DFT results

Crystal  Symmetry  Functional  Calculated electronic band gap [eV]
cubic ordered MgTe0.875S0.125  P-43m, cubic  HSEsol  3.0
monoclinic PbY8Sc7O16(O2)8  Pm, monoclinic  HSE06 hybrid DFT  1.9